Calculated properties

| Crystal | Space group | Theory | Debye temperature from elastic wave velocities [K] |
|---|---|---|---|
| W2IrNi | P4/mmm | hybrid DFT (HSE06) | 402.5 |